Relaxed structures from a DFT study of an O vacancy near the interface of HfO2 on GaN(0001)

They can include metastable forms and reference structures, such as a clean host or a free molecule. Learned potentials proposed many of the starting structures, and made any amorphous part.

A periodic cell (Ga75H4Hf36N75O72, charge +1, net moment 1 μB), relaxed in r2SCAN:
262
Lattice="11.4785 0 0 -0.4415 11.47 0 0.3635 -0.1144 23.3649" pbc="T T T"
N 6.711 0.413 0.086
N 8.94 2.596 0.06
N 5.772 3.355 0.059
N 2.557 3.971 0.09
N 10.969 4.724 0.12
N 4.887 6.376 0.099
N 1.828 7.018 0.111
N 10.241 7.87 0.071
N 0.994 10.248 0.101
N 0.562 1.576 0.172
N 7.002 8.63 0.182
N 4.164 9.336 0.195
N 8.006 5.625 0.266
N 9.324 10.921 0.329
N 3.665 0.968 0.366
Ga 4.364 4.558 0.712
Ga 0.55 8.422 0.69
Ga 8.815 9.073 0.73
Ga 8.479 0.841 0.783
Ga 10.726 2.907 0.805
Ga 7.541 3.78 0.779
Ga 1.255 5.26 0.787
Ga 9.831 6.107 0.819
Ga 5.84 10.069 0.841
Ga 2.796 10.586 0.766
Ga 5.384 1.613 0.887
Ga 2.24 2.195 0.886
Ga 6.63 6.855 0.935
Ga 3.541 7.593 0.879
Ga -0.341 11.378 0.993
N 8.468 0.759 2.748
N 7.573 3.809 2.747
N 4.443 4.568 2.706
N 1.356 5.313 2.749
N 0.512 8.387 2.693
N 8.882 9.13 2.72
N 5.377 1.535 2.809
N 2.267 2.253 2.821
N 10.676 3 2.774
N 9.777 6.098 2.77
N 6.663 6.852 2.837
N 3.574 7.615 2.805
N 5.825 9.968 2.791
N 2.729 10.659 2.754
N -0.373 11.41 2.884
Ga 6.713 0.266 3.429
Ga 3.604 0.973 3.408
Ga 8.903 2.532 3.408
Ga 5.795 3.332 3.396
Ga 2.694 4.054 3.399
Ga 11.085 4.798 3.407
Ga 8.02 5.584 3.423
Ga 4.886 6.329 3.421
Ga 1.794 7.1 3.395
Ga 10.226 7.889 3.381
Ga 7.13 8.659 3.412
Ga 4.056 9.411 3.404
Ga 0.982 10.131 3.426
Ga 9.309 10.908 3.413
Ga 0.504 1.746 3.461
N 5.806 3.308 5.348
N 6.706 0.236 5.37
N 3.602 0.985 5.358
N 0.502 1.758 5.401
N 8.904 2.526 5.371
N 2.708 4.061 5.36
N 11.095 4.815 5.371
N 8.016 5.591 5.375
N 4.911 6.35 5.368
N 1.814 7.108 5.36
N 10.221 7.883 5.351
N 7.135 8.645 5.366
N 4.048 9.4 5.361
N 0.957 10.153 5.38
N 9.329 10.923 5.366
Ga 8.468 0.736 6.013
Ga 5.373 1.509 5.968
Ga 2.28 2.265 5.988
Ga 10.665 3.04 6.032
Ga 7.577 3.803 5.994
Ga 4.476 4.57 5.992
Ga 1.38 5.329 6.009
Ga 9.784 6.103 6.01
Ga 6.679 6.867 6.003
Ga 3.582 7.623 6
Ga 0.497 8.378 6.022
Ga 8.896 9.146 6.021
Ga 5.811 9.917 6
Ga 2.724 10.671 6
Ga 11.1 11.433 5.998
N 5.386 1.493 7.91
N 2.287 2.267 7.938
N 7.588 3.799 7.947
N 4.492 4.57 7.937
N 5.807 9.91 7.95
N 2.72 10.676 7.95
N 11.545 -0.018 7.955
N 8.476 0.724 7.968
N 10.681 3.048 8.008
N 1.387 5.332 7.981
N 9.782 6.104 7.977
N 6.677 6.873 7.965
N 3.58 7.623 7.966
N 0.491 8.382 7.984
N 8.899 9.154 7.98
Ga 3.627 0.996 8.549
Ga 5.808 3.271 8.535
Ga 6.696 0.218 8.576
Ga 0.538 1.748 8.603
Ga 8.901 2.509 8.576
Ga 2.734 4.048 8.553
Ga 11.101 4.848 8.641
Ga 8.005 5.597 8.578
Ga 4.909 6.353 8.596
Ga 1.82 7.12 8.617
Ga 7.132 8.66 8.628
Ga 4.046 9.408 8.594
Ga 0.947 10.181 8.577
Ga 9.363 10.925 8.636
Ga 10.2 7.883 8.653
N 6.711 0.206 10.522
N 3.657 1 10.481
N 8.906 2.496 10.549
N 5.816 3.25 10.466
N 2.773 4.037 10.496
N 7.981 5.593 10.529
N 0.943 10.198 10.518
N 0.573 1.762 10.588
N 4.885 6.355 10.57
N 1.799 7.119 10.611
N 10.189 7.886 10.62
N 7.124 8.677 10.582
N 4.034 9.416 10.552
N 9.39 10.933 10.604
N 11.113 4.864 10.659
Ga 7.553 3.789 11.035
Ga 8.458 0.682 11.133
Ga 2.383 2.265 11.129
Ga 10.684 3.037 11.077
Ga 4.537 4.528 11.134
Ga 6.673 6.898 11.145
Ga 0.469 8.454 11.148
Ga 2.713 10.712 11.105
Ga 5.413 1.487 11.176
Ga 1.479 5.278 11.152
Ga 3.571 7.657 11.187
Ga 5.78 9.941 11.242
Ga 11.584 -0.024 11.273
Ga 9.702 6.122 11.294
Ga 8.877 9.165 11.348
O 10.618 2.836 12.94
O 7.512 3.693 12.902
H 8.828 9.274 12.902
O 2.518 11.002 12.901
O 5.425 1.246 12.99
O 2.538 2.367 13.028
O 4.84 4.236 12.968
O 2.105 5.266 12.965
O 6.411 6.915 12.995
O 0.624 8.641 13.031
O 8.344 0.651 13.052
O 9.226 6.237 13.068
O 3.385 7.883 13.081
O 5.662 9.938 13.103
O 0.338 0.079 13.158
Hf 8.819 2.504 13.884
Hf 1.542 7.05 13.891
Hf 0.72 1.936 13.969
Hf 6.489 5.122 14.089
Hf 3.939 0.817 14.172
Hf 5.112 8.034 14.181
Hf 3.391 4.36 14.364
Hf 1.246 10.202 14.402
Hf 6.881 11.113 14.513
O 4.725 6.056 14.627
O 11.451 5.966 14.656
O 8.867 4.149 15.049
Hf 9.449 6.196 14.997
O 6.761 9.038 14.978
O 1.895 0.825 15.17
O 1.515 3.404 15.198
O 3.112 10.475 15.224
O 10.446 1.882 15.37
O 2.436 5.929 15.441
O 7.749 1.736 15.484
O 4.021 2.515 15.47
O 1.47 8.28 15.496
O 5.633 0.359 15.553
O 7.442 6.406 15.604
O 6.032 4.135 15.786
O 8.528 10.718 15.78
O -0.096 10.202 15.918
O 9.72 7.948 16.171
O 4.306 8.422 16.151
Hf 0.718 4.939 16.306
Hf 10.636 0.196 16.649
Hf 7.833 8.826 16.568
Hf 6.008 2.232 16.689
O 10.007 5.25 16.824
Hf 9.353 3.161 16.891
Hf 4.286 10.439 16.884
Hf 2.502 2.18 17.03
Hf 2.964 7.181 17.005
Hf -0.051 8.562 17.229
O 4.681 5.918 17.319
O 6.382 10.112 17.29
O 2.444 4.326 17.356
Hf 6.706 5.474 17.416
O 0.801 1.175 17.543
O 0.721 6.577 17.49
O 7.518 3.439 17.584
O 11.394 3.628 17.637
O 3.52 0.494 17.704
O 1.955 8.897 17.919
O 9.773 1.461 18.034
O 7.049 7.561 17.975
O 4.428 2.828 18.106
O 10.244 10.126 18.156
O 6.033 0.852 18.305
Hf 3.849 4.758 18.764
Hf 10.456 5.583 18.838
O 8.458 5.724 18.77
O 4.411 9.805 18.85
O 3.045 6.728 19.061
O 10.484 7.624 19.077
Hf 11.519 2.256 19.187
O 2.13 2.656 19.312
O 5.885 4.879 19.252
Hf 6.344 10.562 19.267
Hf 4.271 1.17 19.61
O 10.069 3.716 19.651
Hf 2.827 8.949 19.725
Hf 7.942 7.418 19.802
Hf 9.606 10.548 20.002
O 11.405 0.559 20.306
O 6.493 8.867 20.418
O 2.332 10.75 20.356
O 8.321 0.178 20.451
O 5.522 2.51 20.674
O 1.299 5.134 20.701
O 5.669 0.075 20.765
O 3.864 4.704 20.921
O 1.337 7.918 20.853
O 9.039 8.753 20.881
O 9.965 5.944 21.032
O 3.993 7.919 21.111
Hf 6.122 4.393 21.173
O 6.887 6.412 21.222
O 11.66 2.849 21.29
O 7.909 3.42 21.264
Hf 10.841 7.849 21.281
O 11.126 9.887 21.271
O 2.942 1.502 21.358
Hf 2.12 3.351 21.422
Hf 2.612 6.434 21.392
Hf 7.054 1.368 21.535
Hf 1.442 -0.038 21.648
Hf 9.973 3.938 21.674
Hf 5.755 8.026 22.073
H 8.26 5.742 22.64
H 3.993 0.956 22.713
H 9.808 10.805 22.684

A periodic cell (Ga75H4Hf36N75O72), relaxed in r2SCAN:
262
Lattice="11.4785 0 0 -0.4415 11.47 0 0.3635 -0.1144 23.3649" pbc="T T T"
N 6.712 0.411 0.087
N 8.941 2.595 0.068
N 5.777 3.355 0.071
N 2.561 3.967 0.098
N 10.973 4.719 0.133
N 4.888 6.37 0.109
N 1.827 7.018 0.12
N 10.24 7.869 0.087
N 0.987 10.246 0.1
N 0.559 1.577 0.176
N 6.994 8.63 0.197
N 4.159 9.337 0.209
N 8.005 5.63 0.267
N 9.322 10.919 0.326
N 3.663 0.967 0.365
Ga 4.368 4.556 0.709
Ga 0.55 8.422 0.69
Ga 8.809 9.072 0.723
Ga 8.478 0.839 0.78
Ga 10.725 2.905 0.806
Ga 7.543 3.78 0.775
Ga 1.258 5.256 0.786
Ga 9.832 6.103 0.818
Ga 5.833 10.07 0.84
Ga 2.789 10.585 0.758
Ga 5.385 1.611 0.878
Ga 2.238 2.192 0.883
Ga 6.624 6.854 0.935
Ga 3.547 7.594 0.876
Ga -0.342 11.375 0.985
N 8.467 0.756 2.749
N 7.574 3.808 2.749
N 4.443 4.564 2.711
N 0.512 8.385 2.698
N 8.88 9.128 2.722
N 5.377 1.532 2.807
N 2.266 2.25 2.823
N 10.676 2.997 2.78
N 1.357 5.31 2.753
N 9.777 6.095 2.773
N 6.663 6.849 2.842
N 3.575 7.611 2.808
N 5.824 9.967 2.796
N 2.727 10.658 2.755
N -0.376 11.406 2.882
Ga 6.712 0.264 3.427
Ga 3.605 0.97 3.404
Ga 8.902 2.529 3.406
Ga 5.795 3.328 3.392
Ga 2.695 4.051 3.397
Ga 11.085 4.795 3.405
Ga 8.019 5.582 3.423
Ga 4.885 6.326 3.421
Ga 1.795 7.097 3.393
Ga 10.225 7.888 3.379
Ga 7.129 8.657 3.41
Ga 4.055 9.409 3.4
Ga 0.981 10.13 3.423
Ga 9.307 10.905 3.409
Ga 0.503 1.742 3.458
N 5.807 3.304 5.349
N 6.706 0.232 5.371
N 3.604 0.982 5.358
N 0.501 1.754 5.4
N 8.903 2.521 5.372
N 2.708 4.057 5.36
N 11.095 4.811 5.372
N 8.015 5.587 5.377
N 4.912 6.347 5.371
N 1.816 7.105 5.361
N 10.22 7.879 5.352
N 7.134 8.641 5.368
N 4.049 9.397 5.361
N 0.957 10.15 5.38
N 9.328 10.919 5.366
Ga 8.467 0.731 6.013
Ga 5.374 1.505 5.968
Ga 2.28 2.262 5.983
Ga 10.664 3.036 6.03
Ga 7.577 3.799 5.994
Ga 4.477 4.566 5.991
Ga 1.38 5.326 6.008
Ga 9.784 6.099 6.009
Ga 6.68 6.863 6.006
Ga 3.584 7.621 6
Ga 0.498 8.374 6.019
Ga 8.895 9.142 6.021
Ga 5.811 9.913 6.001
Ga 2.726 10.667 5.998
Ga 11.098 11.429 5.996
N 5.389 1.489 7.91
N 2.287 2.263 7.931
N 7.589 3.794 7.948
N 4.493 4.567 7.937
N 2.723 10.67 7.948
N 11.543 -0.023 7.951
N 8.474 0.718 7.968
N 10.678 3.043 8.005
N 1.387 5.329 7.978
N 9.782 6.098 7.976
N 6.679 6.869 7.969
N 3.584 7.62 7.966
N 0.493 8.376 7.981
N 8.899 9.149 7.981
N 5.808 9.905 7.952
Ga 3.626 0.994 8.543
Ga 5.81 3.268 8.537
Ga 6.696 0.211 8.584
Ga 0.539 1.744 8.597
Ga 8.899 2.501 8.579
Ga 2.733 4.043 8.551
Ga 11.102 4.844 8.64
Ga 8.007 5.591 8.583
Ga 4.91 6.35 8.602
Ga 1.825 7.116 8.618
Ga 7.133 8.655 8.635
Ga 4.05 9.403 8.601
Ga 0.947 10.177 8.571
Ga 9.361 10.921 8.639
Ga 10.202 7.878 8.65
N 6.708 0.197 10.531
N 3.654 1 10.47
N 8.902 2.482 10.549
N 5.818 3.247 10.465
N 2.77 4.032 10.49
N 7.986 5.585 10.534
N 0.944 10.193 10.508
N 0.573 1.758 10.573
N 4.886 6.35 10.573
N 1.808 7.115 10.608
N 10.194 7.879 10.612
N 7.126 8.671 10.589
N 4.039 9.412 10.56
N 9.387 10.928 10.605
N 11.114 4.857 10.654
Ga 7.555 3.78 11.046
Ga 2.379 2.26 11.13
Ga 10.683 3.027 11.07
Ga 4.532 4.522 11.132
Ga 0.474 8.447 11.137
Ga 2.715 10.712 11.096
Ga 8.453 0.668 11.157
Ga 5.407 1.484 11.173
Ga 1.478 5.275 11.152
Ga 6.677 6.89 11.154
Ga 3.577 7.654 11.212
Ga 11.586 -0.026 11.264
Ga 9.709 6.117 11.299
Ga 5.784 9.933 11.265
Ga 8.884 9.156 11.353
O 10.612 2.809 12.921
O 7.517 3.673 12.912
H 8.852 9.254 12.904
O 2.517 11.015 12.882
O 5.397 1.248 12.979
O 2.526 2.371 13.023
O 4.812 4.215 12.957
O 2.09 5.267 12.961
O 6.424 6.9 12.997
O 0.634 8.634 13.013
O 0.34 0.081 13.137
O 8.326 0.618 13.073
O 9.252 6.247 13.069
O 3.409 7.881 13.099
O 5.687 9.907 13.13
Hf 8.826 2.476 13.893
Hf 1.548 7.048 13.895
Hf 0.712 1.94 13.975
Hf 6.463 5.092 14.089
Hf 3.926 0.828 14.176
Hf 5.164 8.036 14.21
Hf 3.377 4.355 14.369
Hf 1.243 10.2 14.366
O 4.717 6.044 14.62
Hf 6.881 11.095 14.584
O 11.447 5.985 14.676
O 8.959 4.114 15.038
Hf 9.433 6.202 15.006
O 6.8 9.034 15.057
O 1.874 0.815 15.164
O 1.5 3.42 15.192
O 3.097 10.471 15.197
O 10.466 1.86 15.353
O 2.428 5.929 15.441
O 7.748 1.73 15.497
O 3.983 2.523 15.467
O 1.467 8.28 15.492
O 5.597 0.384 15.554
O 7.434 6.286 15.555
O 6.002 4.1 15.775
O -0.123 10.177 15.844
O 8.558 10.776 15.818
O 4.294 8.409 16.143
O 9.702 7.945 16.202
Hf 0.701 4.951 16.323
Hf 10.708 0.211 16.654
Hf 6.014 2.232 16.704
Hf 7.901 8.961 16.709
Hf 9.366 3.156 16.889
O 9.987 5.26 16.851
Hf 4.239 10.419 16.875
Hf 2.967 7.167 17.007
Hf 2.511 2.211 17.05
Hf -0.033 8.582 17.197
O 6.301 10.195 17.219
O 4.667 5.904 17.312
O 2.435 4.353 17.362
Hf 6.693 5.485 17.404
O 0.698 6.591 17.521
O 0.84 1.167 17.563
O 7.533 3.467 17.571
O 11.397 3.583 17.584
O 3.549 0.521 17.705
O 6.98 7.553 17.882
O 1.992 8.907 17.895
O 9.789 1.455 18.023
O 4.422 2.845 18.104
O 10.402 10.154 18.142
O 6.093 0.932 18.354
Hf 3.841 4.76 18.782
O 8.417 5.783 18.803
O 4.411 9.836 18.849
Hf 10.393 5.632 18.853
O 3.056 6.738 19.066
O 10.398 7.668 19.102
Hf 11.517 2.257 19.187
O 5.876 4.875 19.243
Hf 6.385 10.584 19.214
O 2.126 2.694 19.311
Hf 4.315 1.174 19.618
O 10.075 3.731 19.626
Hf 7.913 7.574 19.712
Hf 2.839 8.95 19.721
Hf 9.574 10.493 19.951
O 11.377 0.559 20.287
O 8.341 0.195 20.443
O 6.433 8.919 20.42
O 2.314 10.733 20.357
O 5.531 2.533 20.686
O 1.333 5.121 20.71
O 5.687 0.085 20.77
O 1.323 7.906 20.837
O 3.884 4.719 20.938
O 9.012 8.761 20.97
O 10.039 5.917 21.061
O 3.985 7.93 21.127
Hf 6.146 4.431 21.154
O 6.879 6.465 21.186
O 2.946 1.496 21.341
O 11.667 2.846 21.284
O 7.925 3.443 21.266
Hf 10.82 7.855 21.293
O 11.123 9.883 21.252
Hf 2.133 3.351 21.418
Hf 2.609 6.446 21.399
Hf 7.064 1.365 21.52
Hf 1.41 -0.039 21.613
Hf 9.985 3.935 21.66
Hf 5.773 8.026 22.052
H 8.268 5.75 22.639
H 3.984 0.954 22.71
H 9.796 10.801 22.68

A periodic cell (Ga75H4Hf36N75O72, charge +2), relaxed in r2SCAN:
262
Lattice="11.4785 0 0 -0.4415 11.47 0 0.3635 -0.1144 23.3649" pbc="T T T"
N 8.919 2.588 0.034
N 5.768 3.325 0.046
N 10.234 7.868 0.04
N 6.687 0.407 0.072
N 0.548 1.572 0.14
N 2.548 3.957 0.117
N 10.977 4.71 0.096
N 4.889 6.346 0.091
N 1.821 7.013 0.095
N 0.977 10.242 0.077
N 8.005 5.614 0.238
N 6.993 8.617 0.188
N 4.15 9.322 0.209
N 9.309 10.914 0.306
N 3.655 0.952 0.38
Ga 4.363 4.533 0.718
Ga 0.537 8.412 0.678
Ga 8.809 9.065 0.72
Ga 8.461 0.829 0.769
Ga 10.705 2.901 0.789
Ga 7.532 3.771 0.774
Ga 1.251 5.265 0.795
Ga 9.833 6.102 0.791
Ga 5.832 10.065 0.844
Ga 2.78 10.571 0.773
Ga 5.375 1.594 0.905
Ga 2.226 2.173 0.896
Ga 6.636 6.838 0.942
Ga 3.526 7.572 0.885
Ga -0.362 11.373 0.979
N 8.462 0.751 2.735
N 7.568 3.803 2.737
N 4.442 4.555 2.704
N 1.353 5.309 2.749
N 9.776 6.09 2.747
N 0.509 8.38 2.681
N 8.88 9.122 2.71
N 5.372 1.526 2.82
N 2.259 2.241 2.823
N 10.67 2.992 2.758
N 6.662 6.841 2.837
N 3.573 7.601 2.803
N 5.822 9.961 2.789
N 2.721 10.648 2.754
N -0.379 11.404 2.868
Ga 6.712 0.257 3.432
Ga 3.598 0.961 3.415
Ga 8.898 2.523 3.4
Ga 5.795 3.323 3.401
Ga 2.691 4.046 3.397
Ga 11.079 4.791 3.399
Ga 8.023 5.576 3.418
Ga 4.885 6.318 3.424
Ga 1.79 7.096 3.398
Ga 10.223 7.881 3.372
Ga 7.13 8.652 3.408
Ga 4.053 9.401 3.403
Ga 0.974 10.123 3.423
Ga 9.303 10.901 3.404
Ga 0.494 1.74 3.457
N 10.223 7.877 5.343
N 6.709 0.228 5.371
N 3.603 0.978 5.362
N 0.5 1.754 5.395
N 8.904 2.521 5.363
N 5.808 3.304 5.351
N 2.709 4.057 5.356
N 11.096 4.812 5.363
N 8.018 5.586 5.368
N 4.913 6.346 5.368
N 1.818 7.106 5.36
N 7.137 8.639 5.362
N 4.052 9.394 5.359
N 0.957 10.149 5.376
N 9.33 10.918 5.357
Ga 8.471 0.731 6.009
Ga 5.377 1.502 5.967
Ga 2.279 2.262 5.982
Ga 10.665 3.038 6.025
Ga 7.581 3.8 5.991
Ga 4.478 4.567 5.992
Ga 1.381 5.326 6.004
Ga 9.785 6.1 6.005
Ga 6.683 6.862 6.001
Ga 3.587 7.62 6.004
Ga 0.497 8.373 6.019
Ga 8.899 9.141 6.015
Ga 5.814 9.909 6
Ga 2.728 10.661 6
Ga 11.099 11.429 5.993
N 11.551 -0.019 7.949
N 5.397 1.488 7.909
N 2.291 2.268 7.932
N 7.594 3.801 7.945
N 4.497 4.574 7.939
N 8.484 0.723 7.965
N 10.686 3.05 8.002
N 1.393 5.336 7.978
N 9.785 6.103 7.973
N 6.682 6.874 7.965
N 3.592 7.626 7.974
N 0.498 8.378 7.983
N 8.907 9.152 7.976
N 5.817 9.904 7.952
N 2.733 10.666 7.954
Ga 3.632 0.994 8.531
Ga 5.814 3.271 8.523
Ga 2.737 4.05 8.547
Ga 6.708 0.209 8.576
Ga 0.542 1.749 8.589
Ga 8.907 2.509 8.568
Ga 11.107 4.853 8.632
Ga 8.009 5.601 8.577
Ga 4.919 6.356 8.604
Ga 1.834 7.122 8.616
Ga 10.207 7.88 8.649
Ga 7.144 8.657 8.63
Ga 4.066 9.406 8.61
Ga 0.953 10.178 8.565
Ga 9.369 10.923 8.631
N 6.73 0.193 10.528
N 3.661 1.002 10.463
N 8.916 2.502 10.544
N 5.82 3.251 10.455
N 2.777 4.043 10.494
N 7.982 5.603 10.533
N 0.953 10.198 10.507
N 0.577 1.768 10.579
N 4.897 6.362 10.586
N 1.824 7.129 10.618
N 10.202 7.883 10.619
N 7.149 8.676 10.587
N 4.071 9.421 10.589
N 9.4 10.933 10.603
N 11.122 4.875 10.654
Ga 7.556 3.795 11.016
Ga 8.474 0.688 11.133
Ga 5.424 1.481 11.134
Ga 2.387 2.267 11.104
Ga 10.694 3.047 11.059
Ga 4.543 4.529 11.121
Ga 1.487 5.29 11.146
Ga 0.482 8.452 11.13
Ga 2.724 10.713 11.078
Ga 6.681 6.913 11.168
Ga 3.591 7.663 11.219
Ga 11.595 -0.021 11.251
Ga 9.705 6.122 11.292
Ga 5.83 9.931 11.282
Ga 8.9 9.165 11.352
O 5.429 1.209 12.943
O 10.63 2.877 12.933
O 7.506 3.717 12.886
H 8.86 9.257 12.913
O 2.517 10.995 12.874
O 8.373 0.69 13.048
O 2.541 2.359 13.011
O 4.845 4.26 12.962
O 2.109 5.292 12.966
O 6.406 6.988 13.03
O 0.634 8.64 13.016
O 0.346 0.092 13.142
O 9.206 6.225 13.07
O 3.407 7.921 13.138
O 5.868 9.849 13.184
Hf 8.829 2.545 13.851
Hf 1.527 7.055 13.914
Hf 0.712 1.956 13.952
Hf 3.908 0.856 14.1
Hf 6.482 5.165 14.05
Hf 5.081 8.077 14.268
Hf 3.392 4.391 14.36
Hf 1.216 10.207 14.353
O 4.72 6.07 14.635
Hf 6.867 11.212 14.55
O 11.429 5.976 14.669
Hf 9.425 6.193 14.997
O 8.821 4.168 15.06
O 1.879 0.845 15.175
O 1.509 3.42 15.169
O 3.082 10.504 15.193
O 5.561 0.441 15.444
O 7.74 1.74 15.44
O 10.437 1.899 15.367
O 4.019 2.547 15.443
O 2.412 5.916 15.456
O 1.406 8.289 15.509
O 7.406 6.519 15.573
O 6.255 9.45 15.628
O 6.056 4.147 15.746
O 11.31 10.194 15.818
O 8.466 10.699 15.83
O 9.672 7.958 16.188
O 4.13 8.38 16.155
Hf 0.694 4.919 16.309
Hf 10.681 0.211 16.644
Hf 5.996 2.246 16.611
Hf 7.882 8.812 16.646
O 9.975 5.245 16.824
Hf 4.279 10.471 16.785
Hf 9.331 3.157 16.902
Hf 2.524 2.146 16.983
Hf 2.911 7.125 17.054
Hf -0.012 8.596 17.215
O 4.609 5.826 17.3
O 2.427 4.25 17.367
Hf 6.635 5.488 17.4
O 0.819 1.2 17.54
O 0.709 6.555 17.5
O 7.488 3.409 17.585
O 11.371 3.613 17.623
O 3.539 0.452 17.73
O 6.24 0.382 17.84
O 6.818 7.559 17.908
O 9.783 1.444 18.044
O 1.936 8.87 17.959
O 4.506 2.733 18.101
O 10.521 10.219 18.166
O 8.013 9.68 18.53
O 8.396 5.842 18.74
O 4.538 9.651 18.684
Hf 3.815 4.693 18.794
Hf 10.387 5.633 18.831
O 10.475 7.669 19.045
O 3.066 6.681 19.098
Hf 11.504 2.271 19.182
O 5.851 4.867 19.237
O 2.228 2.606 19.345
Hf 6.29 10.607 19.355
O 10.014 3.725 19.609
Hf 4.051 1.251 19.715
Hf 7.82 7.571 19.713
Hf 2.887 8.984 19.709
Hf 9.583 10.551 19.911
O 11.359 0.585 20.309
O 2.382 10.797 20.33
O 8.263 0.213 20.465
O 6.415 8.916 20.505
O 5.602 0.144 20.689
O 5.468 2.533 20.669
O 1.343 5.104 20.67
O 1.338 7.942 20.799
O 9.012 8.775 20.859
O 3.872 4.704 20.961
O 10.034 5.927 21.011
O 3.981 7.947 21.116
O 7.867 3.433 21.245
Hf 6.083 4.455 21.169
O 6.871 6.447 21.159
Hf 10.821 7.867 21.237
O 11.112 9.898 21.203
O 11.627 2.872 21.25
O 2.884 1.508 21.415
Hf 2.602 6.463 21.358
Hf 2.071 3.386 21.508
Hf 1.401 -0.06 21.644
Hf 7.023 1.448 21.556
Hf 9.94 3.942 21.645
Hf 5.738 8.005 22.125
H 8.246 5.749 22.616
H 3.994 0.934 22.73
H 9.771 10.799 22.659
